Relaxed structures from a DFT study of these cases:
- HfCl4 adsorbed on a full inhibitor layer of aniline (bound by aniline + NH2* → C6H6N* + NH3; 3.8 per nm²) on aminated monoclinic HfO2(001), with 3.8 bridging NH2 and 3.8 bridging OH per nm²
- the reaction O-H* + HfCl4 → O-HfCl3* + HCl at a full inhibitor layer of aniline (bound by aniline + NH2* → C6H6N* + NH3; 3.8 per nm²) on aminated monoclinic HfO2(001), with 3.8 bridging NH2 and 3.8 bridging OH per nm²
- the reaction [C6H6N]* + HfCl4 → Cl* + [C6H6N]HfCl3 at a full inhibitor layer of aniline (bound by aniline + NH2* → C6H6N* + NH3; 3.8 per nm²) on aminated monoclinic HfO2(001), with 3.8 bridging NH2 and 3.8 bridging OH per nm²
- HfCl4 adsorbed on a full inhibitor layer of aniline (bound by aniline + NH2* → C6H6N* + NH3; 3.8 per nm²), less one molecule per cell, on aminated monoclinic HfO2(001), with 3.8 bridging NH2 and 3.8 bridging OH per nm²
- the reaction O-H* + HfCl4 → O-HfCl3* + HCl at a full inhibitor layer of aniline (bound by aniline + NH2* → C6H6N* + NH3; 3.8 per nm²), less one molecule per cell, on aminated monoclinic HfO2(001), with 3.8 bridging NH2 and 3.8 bridging OH per nm²
- the reaction N-H* + HfCl4 → N-HfCl3* + HCl at a full inhibitor layer of aniline (bound by aniline + NH2* → C6H6N* + NH3; 3.8 per nm²), less one molecule per cell, on aminated monoclinic HfO2(001), with 3.8 bridging NH2 and 3.8 bridging OH per nm²
- the reaction [C6H5N]H* + HfCl4 → [C6H5N]HfCl3* + HCl at a full inhibitor layer of aniline (bound by aniline + NH2* → C6H6N* + NH3; 3.8 per nm²), less one molecule per cell, on aminated monoclinic HfO2(001), with 3.8 bridging NH2 and 3.8 bridging OH per nm²

They can include metastable forms and reference structures, such as a clean host or a free molecule. Learned potentials proposed many of the starting structures, and made any amorphous part.

A slab (C24Cl3H39Hf33N8O64), relaxed in r2SCAN+rVV10 with the first 40 atoms held:
171
Lattice="10.179 0 0 0 10.3684 0 0 0 30" pbc="T T F"
H 9.373 1.047 6
H 4.284 1.05 6.001
H 4.287 6.232 6
H 9.374 6.232 6.001
H 3.098 2.048 6.49
H 8.188 2.046 6.488
H 3.101 7.231 6.486
H 8.187 7.23 6.488
N 3.767 1.36 6.815
N 8.857 1.359 6.814
N 3.769 6.543 6.813
N 8.856 6.543 6.814
O 4.429 3.962 7.258
O 9.518 3.962 7.258
O 4.428 9.146 7.258
O 9.518 9.146 7.258
H 0.518 0.019 7.366
H 5.608 0.019 7.365
H 0.519 5.203 7.365
H 5.607 5.203 7.37
O 1.145 0.739 7.639
O 6.234 0.739 7.64
O 1.146 5.925 7.638
O 6.234 5.923 7.642
Hf 2.993 4.974 8.156
Hf 8.082 4.974 8.157
Hf 2.992 10.159 8.157
Hf 8.082 10.158 8.157
Hf 5.071 2.413 8.383
Hf 10.161 2.412 8.382
Hf 5.071 7.597 8.383
Hf 10.16 7.596 8.383
O 1.775 3.385 8.637
O 6.864 3.384 8.637
O 1.775 8.568 8.637
O 6.864 8.569 8.637
O 3.574 1.24 9.471
O 8.664 1.239 9.47
O 3.574 6.424 9.47
O 8.663 6.423 9.471
O 4.037 3.899 9.777
O 9.126 3.892 9.789
O 4.037 9.081 9.775
O 9.129 9.077 9.777
O 0.794 1.671 10.298
O 5.867 1.706 10.337
O 0.796 6.849 10.306
O 5.866 6.891 10.338
Hf 2.457 2.776 10.647
Hf 7.546 2.786 10.672
Hf 2.463 7.955 10.653
Hf 7.553 7.967 10.662
Hf 4.705 0.219 11.108
Hf 9.783 0.234 11.102
Hf 4.711 5.405 11.112
Hf 9.785 5.413 11.113
O 1.288 4.259 11.405
O 6.438 4.331 11.363
O 1.302 9.463 11.374
O 6.432 9.509 11.356
O 3.139 1.345 12.028
O 3.143 6.523 12.042
O 8.219 1.344 12.055
O 8.218 6.522 12.051
O 3.609 3.854 12.329
O 3.623 9.033 12.332
O 8.717 3.863 12.397
O 8.722 9.037 12.352
O 5.42 0.846 13.026
O 0.376 0.934 12.957
O 5.431 6.026 13.028
O 0.377 6.109 12.966
Hf 2.046 4.956 13.28
Hf 7.172 4.981 13.308
Hf 2.037 10.114 13.264
Hf 7.158 10.138 13.284
Hf 4.246 2.39 13.672
Hf 9.386 2.385 13.749
Hf 4.3 7.584 13.704
Hf 9.386 7.581 13.728
O 6.005 3.426 13.949
O 6.04 8.599 13.969
O 0.881 8.675 14.075
O 0.817 3.583 14.157
O 2.701 1.251 14.562
O 7.793 1.281 14.624
O 2.733 6.446 14.596
O 7.848 6.474 14.62
O 3.166 3.913 14.912
O 3.187 9.084 14.907
O 8.323 9.151 14.977
O 8.27 3.954 15.086
O 10.125 1.676 15.628
O 4.909 1.851 15.697
O 10.135 6.875 15.693
O 4.99 7.02 15.721
Hf 6.675 2.77 15.865
Hf 1.631 2.781 16.027
Hf 1.699 7.904 16.01
Hf 6.796 7.959 15.951
Hf 3.731 0.221 16.172
Hf 3.793 5.402 16.207
Hf 8.845 0.272 16.332
Hf 8.933 5.417 16.415
O 5.679 9.74 16.451
O 5.705 4.472 16.616
O 0.516 9.53 16.755
H 6.234 0.03 16.92
H 6.319 5.2 16.935
O 2.337 1.226 17.092
O 7.428 1.433 17.135
O 0.396 4.077 17.069
O 2.466 6.445 17.131
O 7.379 6.417 17.075
H 1.121 10.213 17.124
H 3.906 3.002 17.339
H 3.924 8.266 17.348
N 3.217 3.722 17.547
N 3.202 8.955 17.559
H 8.814 8.413 17.726
N 8.005 9.034 17.66
H 8.128 3.003 17.951
N 8.129 4.014 18.154
H 5.515 9.555 18.669
Cl 9.913 6.439 18.815
Cl 9.957 1.556 18.9
C 2.959 3.622 18.912
C 2.952 8.826 18.944
C 7.621 9.269 19.017
H 1.698 0.183 19.072
H 3.771 1.641 19.149
Hf 10.103 3.977 19.089
H 2.201 5.624 19.074
C 7.195 4.192 19.239
H 7.244 6.343 19.247
H 4.247 7.119 19.215
C 6.31 9.562 19.398
H 6.975 2.067 19.536
C 3.303 2.48 19.649
C 2.343 4.689 19.604
C 2.115 9.718 19.612
C 6.886 5.457 19.744
C 3.552 7.805 19.692
H 9.624 9.012 19.754
C 6.725 3.056 19.907
C 8.596 9.228 20.022
C 5.993 9.832 20.725
C 6.194 5.574 20.941
C 3.064 2.414 21.012
C 2.171 4.625 20.995
C 3.295 7.674 21.048
C 1.845 9.572 20.965
H 4.959 10.039 20.981
C 6.045 3.19 21.104
H 6.018 6.568 21.338
C 8.275 9.484 21.344
Cl 9.475 3.946 21.39
H 1.179 10.285 21.442
H 3.329 1.507 21.542
H 1.749 5.482 21.502
H 5.745 2.296 21.636
C 5.786 4.447 21.638
H 3.781 6.878 21.598
C 2.516 3.486 21.701
C 2.427 8.545 21.697
C 6.969 9.798 21.709
H 9.055 9.443 22.095
H 5.273 4.542 22.588
H 6.72 10.004 22.743
H 2.339 3.427 22.767
H 2.221 8.431 22.754

A slab (C24H40Hf32N8O64), relaxed in r2SCAN+rVV10 with the first 40 atoms held:
168
Lattice="10.179 0 0 0 10.3684 0 0 0 30" pbc="T T F"
H 9.373 1.047 6
H 4.284 1.05 6.001
H 4.287 6.232 6
H 9.374 6.232 6.001
H 3.098 2.048 6.49
H 8.188 2.046 6.488
H 3.101 7.231 6.486
H 8.187 7.23 6.488
N 3.767 1.36 6.815
N 8.857 1.359 6.814
N 3.769 6.543 6.813
N 8.856 6.543 6.814
O 4.429 3.962 7.258
O 9.518 3.962 7.258
O 4.428 9.146 7.258
O 9.518 9.146 7.258
H 0.518 0.019 7.366
H 5.608 0.019 7.365
H 0.519 5.203 7.365
H 5.607 5.203 7.37
O 1.145 0.739 7.639
O 6.234 0.739 7.64
O 1.146 5.925 7.638
O 6.234 5.923 7.642
Hf 2.993 4.974 8.156
Hf 8.082 4.974 8.157
Hf 2.992 10.159 8.157
Hf 8.082 10.158 8.157
Hf 5.071 2.413 8.383
Hf 10.161 2.412 8.382
Hf 5.071 7.597 8.383
Hf 10.16 7.596 8.383
O 1.775 3.385 8.637
O 6.864 3.384 8.637
O 1.775 8.568 8.637
O 6.864 8.569 8.637
O 3.574 1.24 9.471
O 8.664 1.239 9.47
O 3.574 6.424 9.47
O 8.663 6.423 9.471
O 4.039 3.898 9.774
O 9.128 3.897 9.775
O 4.038 9.082 9.775
O 9.129 9.082 9.774
O 0.781 1.693 10.33
O 5.87 1.694 10.331
O 0.78 6.878 10.33
O 5.869 6.878 10.331
Hf 2.465 2.777 10.656
Hf 7.553 2.777 10.657
Hf 2.464 7.961 10.656
Hf 7.554 7.961 10.657
Hf 4.699 0.222 11.11
Hf 9.789 0.222 11.11
Hf 4.699 5.406 11.11
Hf 9.788 5.406 11.11
O 1.325 4.306 11.363
O 6.414 4.306 11.364
O 1.325 9.489 11.365
O 6.415 9.49 11.363
O 3.129 1.334 12.045
O 8.219 1.334 12.045
O 3.129 6.519 12.045
O 8.218 6.518 12.045
O 3.626 3.839 12.331
O 8.715 3.84 12.333
O 3.626 9.024 12.333
O 8.716 9.023 12.331
O 0.335 0.858 13.021
O 5.425 0.859 13.02
O 0.336 6.043 13.02
O 5.424 6.042 13.021
Hf 2.058 4.947 13.269
Hf 7.147 4.948 13.271
Hf 2.058 10.132 13.271
Hf 7.147 10.131 13.269
Hf 4.287 2.401 13.717
Hf 9.376 2.401 13.715
Hf 4.286 7.585 13.716
Hf 9.377 7.585 13.717
O 0.909 3.443 14.01
O 5.997 3.446 14.016
O 0.907 8.63 14.016
O 5.998 8.628 14.011
O 2.714 1.274 14.605
O 7.802 1.274 14.605
O 2.713 6.459 14.605
O 7.803 6.458 14.605
O 3.195 3.941 14.91
O 8.284 3.94 14.913
O 3.194 9.124 14.913
O 8.284 9.125 14.91
O 4.955 1.831 15.759
O 10.044 1.832 15.758
O 4.954 7.017 15.758
O 10.045 7.015 15.759
Hf 1.678 2.763 15.974
Hf 6.767 2.764 15.978
Hf 1.677 7.948 15.978
Hf 6.767 7.948 15.975
Hf 3.749 0.225 16.237
Hf 8.84 0.228 16.232
Hf 3.751 5.412 16.232
Hf 8.839 5.41 16.236
O 0.552 4.463 16.63
O 5.64 4.462 16.639
O 0.549 9.645 16.64
O 5.641 9.647 16.631
H 1.172 5.164 16.963
H 6.259 5.162 16.976
H 1.169 10.345 16.976
H 6.261 10.348 16.964
O 2.312 1.237 17.118
O 7.402 1.235 17.12
O 2.312 6.418 17.12
O 7.403 6.422 17.118
H 3.851 3.122 17.435
H 8.938 8.306 17.439
H 8.928 3.116 17.47
H 3.838 8.3 17.469
N 3.08 3.777 17.559
N 8.166 3.786 17.575
N 3.076 8.969 17.574
N 8.168 8.963 17.56
C 2.75 3.693 18.937
C 7.798 3.711 18.947
C 2.709 8.893 18.946
C 7.837 8.883 18.938
H 6.384 0.11 18.966
H 1.424 0.255 18.977
H 1.289 5.28 18.969
H 6.519 5.446 18.977
H 9.051 1.997 19.308
H 4.192 2.136 19.3
H 3.968 7.184 19.307
H 9.27 7.319 19.306
C 1.774 4.498 19.535
C 6.901 4.607 19.54
C 6.865 9.696 19.534
C 1.809 9.786 19.539
C 8.342 2.696 19.745
C 3.413 2.754 19.74
C 3.257 7.88 19.744
C 8.495 7.944 19.744
C 1.455 4.336 20.876
C 6.547 4.466 20.875
C 6.546 9.54 20.877
C 1.454 9.642 20.874
C 3.097 2.604 21.08
C 7.989 2.564 21.078
C 2.903 7.746 21.076
C 8.18 7.802 21.085
H 0.689 4.969 21.312
H 5.85 5.175 21.308
H 5.785 10.18 21.31
H 0.755 10.348 21.308
H 8.422 1.762 21.664
H 3.625 1.865 21.67
C 2.103 3.387 21.657
C 7.077 3.444 21.652
H 3.339 6.945 21.662
H 8.707 7.063 21.678
C 1.987 8.621 21.65
C 7.191 8.592 21.661
H 1.843 3.264 22.701
H 6.791 3.34 22.691
H 1.701 8.513 22.689
H 6.932 8.475 22.706

A slab (C24Cl4H40Hf33N8O64), relaxed in r2SCAN+rVV10 with the first 40 atoms held:
173
Lattice="10.179 0 0 0 10.3684 0 0 0 30" pbc="T T F"
H 9.373 1.047 6
H 4.284 1.05 6.001
H 4.287 6.232 6
H 9.374 6.232 6.001
H 3.098 2.048 6.49
H 8.188 2.046 6.488
H 3.101 7.231 6.486
H 8.187 7.23 6.488
N 3.767 1.36 6.815
N 8.857 1.359 6.814
N 3.769 6.543 6.813
N 8.856 6.543 6.814
O 4.429 3.962 7.258
O 9.518 3.962 7.258
O 4.428 9.146 7.258
O 9.518 9.146 7.258
H 0.518 0.019 7.366
H 5.608 0.019 7.365
H 0.519 5.203 7.365
H 5.607 5.203 7.37
O 1.145 0.739 7.639
O 6.234 0.739 7.64
O 1.146 5.925 7.638
O 6.234 5.923 7.642
Hf 2.993 4.974 8.156
Hf 8.082 4.974 8.157
Hf 2.992 10.159 8.157
Hf 8.082 10.158 8.157
Hf 5.071 2.413 8.383
Hf 10.161 2.412 8.382
Hf 5.071 7.597 8.383
Hf 10.16 7.596 8.383
O 1.775 3.385 8.637
O 6.864 3.384 8.637
O 1.775 8.568 8.637
O 6.864 8.569 8.637
O 3.574 1.24 9.471
O 8.664 1.239 9.47
O 3.574 6.424 9.47
O 8.663 6.423 9.471
O 4.039 3.895 9.773
O 9.129 3.896 9.77
O 4.035 9.079 9.792
O 9.132 9.083 9.771
O 0.778 1.705 10.337
O 5.874 1.683 10.322
O 0.777 6.89 10.336
O 5.875 6.869 10.316
Hf 7.549 7.963 10.646
Hf 2.466 2.78 10.66
Hf 7.555 2.771 10.65
Hf 2.456 7.97 10.672
Hf 4.696 0.228 11.117
Hf 9.804 0.217 11.11
Hf 4.691 5.412 11.103
Hf 9.793 5.402 11.104
O 1.339 4.321 11.351
O 6.4 4.291 11.362
O 1.353 9.514 11.367
O 6.402 9.48 11.368
O 8.235 1.337 12.039
O 8.223 6.524 12.03
O 3.125 1.337 12.058
O 3.127 6.53 12.055
O 3.627 3.843 12.34
O 8.711 3.845 12.32
O 8.712 9.032 12.315
O 3.631 9.047 12.401
O 0.342 0.839 13.034
O 5.446 0.888 13.001
O 0.333 6.03 13.017
O 5.433 6.066 12.985
Hf 7.129 4.932 13.255
Hf 2.068 4.952 13.273
Hf 7.139 10.126 13.27
Hf 2.085 10.163 13.317
Hf 4.287 2.394 13.732
Hf 9.377 2.395 13.696
Hf 4.304 7.575 13.743
Hf 9.352 7.577 13.668
O 0.926 3.431 13.973
O 0.934 8.606 13.953
O 5.995 8.639 14.029
O 5.98 3.467 14.051
O 2.741 1.29 14.636
O 7.809 1.259 14.59
O 7.802 6.436 14.567
O 2.7 6.461 14.631
O 8.27 3.901 14.887
O 3.219 3.975 14.941
O 8.29 9.097 14.894
O 3.199 9.143 15.115
O 4.967 1.798 15.736
O 10.051 1.847 15.724
O 5.022 6.919 15.662
O 10.024 7.021 15.69
Hf 1.694 2.784 15.94
Hf 1.607 7.944 15.88
Hf 6.764 2.735 15.991
Hf 6.768 7.909 15.995
Hf 8.885 0.211 16.19
Hf 8.851 5.376 16.163
Hf 3.748 5.455 16.295
Hf 3.807 0.277 16.463
O 0.606 4.557 16.489
O 0.621 9.65 16.615
O 5.684 9.596 16.632
O 5.609 4.404 16.725
H 1.222 0.038 16.91
H 1.146 5.185 17.008
O 7.478 1.208 17.099
O 2.21 1.251 17.092
H 6.232 5.081 17.081
O 7.484 6.38 17.089
H 6.281 10.259 17.054
O 2.396 6.637 17.168
H 9.018 8.213 17.298
H 8.962 3.032 17.367
N 8.247 3.74 17.536
N 8.307 8.907 17.519
N 2.93 3.841 17.61
H 3.746 3.23 17.683
H 3.141 8.234 18.07
N 3.063 9.242 18.232
H 0.401 4.027 18.663
Cl 4.808 1.168 18.789
Cl 5.263 7.355 18.818
C 7.936 3.648 18.919
C 8.09 8.802 18.902
C 2.536 4.081 18.968
H 6.796 5.463 19.015
H 7.173 0.36 19.095
H 1.949 1.206 19.133
H 9.105 6.917 19.121
H 9.084 1.85 19.225
C 2.103 9.427 19.272
C 1.201 4.185 19.369
C 7.141 4.598 19.557
C 8.525 7.686 19.621
C 7.401 9.801 19.596
C 1.653 0.33 19.685
C 8.433 2.588 19.686
H 4.568 4.12 19.659
H 2.104 7.317 19.782
C 3.527 4.221 19.944
C 1.773 8.309 20.077
Hf 4.391 9.299 20.113
C 0.874 4.468 20.692
C 0.873 0.458 20.821
C 6.817 4.472 20.901
C 7.068 9.632 20.941
C 8.11 2.468 21.029
H 10.006 4.535 20.968
C 8.192 7.518 20.958
H 0.573 1.454 21.124
C 1.007 8.471 21.228
C 3.197 4.472 21.265
H 6.196 5.238 21.355
H 6.615 0.087 21.48
H 8.522 6.625 21.474
H 8.506 1.633 21.595
C 7.287 3.401 21.649
C 1.868 4.618 21.648
C 7.442 8.47 21.625
C 0.548 9.722 21.6
H 0.795 7.599 21.833
Cl 4.113 0.537 21.877
Cl 4.299 7.67 21.87
H 3.986 4.565 21.999
H 10.143 9.841 22.504
H 7.026 3.296 22.694
H 1.615 4.826 22.681
H 7.158 8.334 22.66

A slab (C18ClH34Hf32N7O64), relaxed in r2SCAN+rVV10 with the first 40 atoms held:
156
Lattice="10.179 0 0 0 10.3684 0 0 0 30" pbc="T T F"
H 9.373 1.047 6
H 4.284 1.05 6.001
H 4.287 6.232 6
H 9.374 6.232 6.001
H 3.098 2.048 6.49
H 8.188 2.046 6.488
H 3.101 7.231 6.486
H 8.187 7.23 6.488
N 3.767 1.36 6.815
N 8.857 1.359 6.814
N 3.769 6.543 6.813
N 8.856 6.543 6.814
O 4.429 3.962 7.258
O 9.518 3.962 7.258
O 4.428 9.146 7.258
O 9.518 9.146 7.258
H 0.518 0.019 7.366
H 5.608 0.019 7.365
H 0.519 5.203 7.365
H 5.607 5.203 7.37
O 1.145 0.739 7.639
O 6.234 0.739 7.64
O 1.146 5.925 7.638
O 6.234 5.923 7.642
Hf 2.993 4.974 8.156
Hf 8.082 4.974 8.157
Hf 2.992 10.159 8.157
Hf 8.082 10.158 8.157
Hf 5.071 2.413 8.383
Hf 10.161 2.412 8.382
Hf 5.071 7.597 8.383
Hf 10.16 7.596 8.383
O 1.775 3.385 8.637
O 6.864 3.384 8.637
O 1.775 8.568 8.637
O 6.864 8.569 8.637
O 3.574 1.24 9.471
O 8.664 1.239 9.47
O 3.574 6.424 9.47
O 8.663 6.423 9.471
O 4.039 3.896 9.773
O 9.125 3.894 9.779
O 4.032 9.075 9.796
O 9.131 9.082 9.776
O 0.784 1.694 10.324
O 5.882 1.669 10.309
O 0.781 6.879 10.331
O 5.884 6.86 10.298
Hf 7.549 7.962 10.647
Hf 2.464 2.779 10.654
Hf 7.551 2.771 10.656
Hf 2.452 7.969 10.677
Hf 4.695 0.228 11.116
Hf 9.807 0.22 11.113
Hf 4.693 5.425 11.101
Hf 9.789 5.404 11.108
O 1.321 4.299 11.369
O 6.392 4.284 11.374
O 1.348 9.506 11.381
O 6.385 9.451 11.395
O 3.131 1.344 12.049
O 8.237 1.336 12.043
O 8.228 6.53 12.032
O 3.128 6.533 12.059
O 8.705 3.849 12.347
O 3.628 3.863 12.331
O 8.708 9.036 12.324
O 3.627 9.056 12.421
O 0.359 0.864 13.02
O 5.471 0.925 12.964
O 0.339 6.043 13.01
O 5.463 6.123 12.955
Hf 2.053 4.938 13.279
Hf 7.127 4.939 13.268
Hf 7.14 10.136 13.274
Hf 2.083 10.16 13.332
Hf 4.303 2.419 13.695
Hf 9.374 2.387 13.716
Hf 9.352 7.574 13.677
Hf 4.291 7.569 13.763
O 0.898 3.454 14.027
O 0.915 8.622 13.975
O 5.977 3.509 14.071
O 5.918 8.743 14.125
O 2.776 1.309 14.616
O 7.811 1.255 14.602
O 2.684 6.446 14.628
O 7.805 6.432 14.577
O 3.205 3.946 14.93
O 8.278 3.894 14.949
O 8.274 9.09 14.891
O 3.176 9.142 15.153
O 5.041 1.752 15.644
O 5.045 6.831 15.62
O 10.08 1.785 15.712
O 10.018 6.982 15.703
Hf 1.602 7.911 15.899
Hf 1.696 2.726 15.959
Hf 6.792 2.744 16.04
Hf 6.759 7.907 15.975
Hf 8.875 0.197 16.219
Hf 8.826 5.378 16.225
Hf 3.723 5.428 16.282
Hf 3.907 0.34 16.403
O 0.564 4.477 16.577
O 0.619 9.572 16.714
O 5.573 4.375 16.759
O 5.44 9.264 16.91
H 1.244 10.345 16.949
O 2.216 1.11 17.06
O 7.544 1.254 17.126
H 6.198 5.065 17.089
O 7.392 6.38 17.097
O 2.53 6.735 17.186
H 8.979 8.23 17.191
H 1.001 4.908 17.329
H 8.886 3.08 17.54
N 8.243 8.877 17.479
N 2.922 3.776 17.592
N 8.187 3.814 17.639
H 3.721 3.147 17.723
H 5.793 9.61 17.747
Cl 4.623 1.087 18.674
H 0.552 3.287 18.856
C 2.528 4.145 18.923
H 9.742 7.226 18.93
C 8.218 8.757 18.887
C 7.808 3.783 19.014
H 6.948 5.753 19.083
H 6.785 10.332 19.224
H 8.62 1.814 19.327
C 1.257 3.877 19.431
H 4.451 4.993 19.376
C 9.053 7.827 19.522
C 7.154 4.849 19.638
C 3.44 4.826 19.736
C 7.375 9.543 19.673
C 8.122 2.658 19.789
C 0.885 4.332 20.694
C 9.019 7.664 20.897
C 6.826 4.782 20.986
C 3.077 5.26 21
C 7.328 9.357 21.049
C 7.792 2.599 21.133
H 10.067 4.114 21.06
H 6.344 5.636 21.447
H 9.673 6.933 21.357
C 1.791 5.032 21.478
H 3.801 5.784 21.612
H 6.649 9.967 21.635
H 8.058 1.716 21.701
C 7.135 3.661 21.744
C 8.144 8.418 21.67
H 1.505 5.379 22.464
H 8.109 8.283 22.744
H 6.878 3.619 22.796

A slab (C18Cl4H36Hf33N8O64), relaxed in r2SCAN+rVV10 with the first 40 atoms held:
163
Lattice="10.179 0 0 0 10.3684 0 0 0 30" pbc="T T F"
H 9.373 1.047 6
H 4.284 1.05 6.001
H 4.287 6.232 6
H 9.374 6.232 6.001
H 3.098 2.048 6.49
H 8.188 2.046 6.488
H 3.101 7.231 6.486
H 8.187 7.23 6.488
N 3.767 1.36 6.815
N 8.857 1.359 6.814
N 3.769 6.543 6.813
N 8.856 6.543 6.814
O 4.429 3.962 7.258
O 9.518 3.962 7.258
O 4.428 9.146 7.258
O 9.518 9.146 7.258
H 0.518 0.019 7.366
H 5.608 0.019 7.365
H 0.519 5.203 7.365
H 5.607 5.203 7.37
O 1.145 0.739 7.639
O 6.234 0.739 7.64
O 1.146 5.925 7.638
O 6.234 5.923 7.642
Hf 2.993 4.974 8.156
Hf 8.082 4.974 8.157
Hf 2.992 10.159 8.157
Hf 8.082 10.158 8.157
Hf 5.071 2.413 8.383
Hf 10.161 2.412 8.382
Hf 5.071 7.597 8.383
Hf 10.16 7.596 8.383
O 1.775 3.385 8.637
O 6.864 3.384 8.637
O 1.775 8.568 8.637
O 6.864 8.569 8.637
O 3.574 1.24 9.471
O 8.664 1.239 9.47
O 3.574 6.424 9.47
O 8.663 6.423 9.471
O 4.033 3.894 9.785
O 9.13 3.897 9.774
O 4.041 9.084 9.771
O 9.132 9.08 9.77
O 0.784 1.693 10.328
O 5.869 1.696 10.328
O 0.782 6.875 10.329
O 5.869 6.877 10.33
Hf 2.461 2.776 10.667
Hf 7.555 2.773 10.652
Hf 2.463 7.967 10.654
Hf 7.553 7.963 10.653
Hf 4.698 0.226 11.11
Hf 9.795 0.218 11.109
Hf 4.697 5.407 11.111
Hf 9.791 5.407 11.108
O 1.324 4.297 11.378
O 6.41 4.296 11.363
O 1.329 9.494 11.367
O 6.415 9.502 11.351
O 8.221 1.334 12.045
O 3.127 6.522 12.039
O 8.227 6.52 12.034
O 3.123 1.339 12.072
O 8.715 3.839 12.333
O 3.626 9.031 12.315
O 8.716 9.029 12.319
O 3.622 3.846 12.374
O 0.346 0.867 13.014
O 5.422 0.867 13.02
O 0.345 6.044 13.016
O 5.429 6.043 13.001
Hf 2.057 4.947 13.285
Hf 7.138 4.938 13.261
Hf 7.145 10.129 13.266
Hf 2.078 10.152 13.282
Hf 9.366 2.387 13.706
Hf 4.284 7.589 13.688
Hf 9.378 7.587 13.701
Hf 4.287 2.391 13.76
O 0.905 3.447 14.042
O 5.975 3.473 14.045
O 0.916 8.642 14
O 6.013 8.596 13.965
O 7.803 1.27 14.605
O 7.809 6.446 14.57
O 2.741 6.453 14.588
O 2.689 1.281 14.693
O 8.277 3.915 14.918
O 8.289 9.123 14.885
O 3.233 9.151 14.883
O 3.161 3.941 15.014
O 4.97 1.815 15.716
O 10.059 1.802 15.715
O 4.942 6.978 15.726
O 10.02 7.026 15.732
Hf 6.778 7.899 15.925
Hf 1.677 7.956 15.925
Hf 1.608 2.786 15.996
Hf 6.765 2.757 16.011
Hf 8.832 0.213 16.231
Hf 8.831 5.392 16.214
Hf 3.801 0.214 16.296
Hf 3.751 5.442 16.272
O 5.667 9.613 16.516
O 0.541 4.471 16.633
O 5.571 4.395 16.709
O 0.533 9.62 16.661
H 1.16 5.219 16.917
H 6.204 5.094 17.039
O 2.209 6.376 17.032
H 6.249 10.275 16.967
O 7.42 1.217 17.122
O 7.334 6.354 17.057
H 1.118 10.3 17.06
O 2.264 1.231 17.235
H 8.955 8.287 17.372
N 3.012 8.911 17.471
N 8.13 8.875 17.489
H 8.825 3.109 17.619
N 8.118 3.847 17.594
H 3.728 8.222 17.686
H 3.91 3.323 17.822
N 2.954 3.683 17.907
H 2.559 9.076 18.368
Cl 4.727 1.105 18.73
H 5.762 8.916 18.811
C 2.979 4.72 18.906
C 7.911 8.954 18.896
C 7.751 4.046 18.976
H 5.134 4.886 18.963
Cl 0.042 2.024 19.115
H 8.445 6.089 19.103
H 7.087 2.03 19.244
H 0.846 4.705 19.202
Hf 2.411 1.756 19.301
C 4.19 5.304 19.292
H 10.012 8.963 19.346
C 6.633 8.996 19.448
C 1.785 5.162 19.488
C 8 5.255 19.631
C 7.208 2.994 19.715
C 9.01 9.005 19.759
C 4.198 6.317 20.254
Cl 2.084 10.009 20.344
C 1.81 6.166 20.435
H 5.15 6.726 20.569
C 3.016 6.751 20.824
C 6.46 9.159 20.818
H 0.878 6.488 20.888
C 6.861 3.165 21.049
C 7.665 5.421 20.97
C 8.836 9.147 21.127
H 5.452 9.225 21.217
Cl 3.084 2.748 21.328
H 7.867 6.373 21.447
H 6.426 2.334 21.591
H 3.025 7.529 21.576
C 7.077 4.382 21.681
C 7.556 9.242 21.665
H 9.708 9.206 21.768
H 6.802 4.517 22.72
H 7.418 9.376 22.731
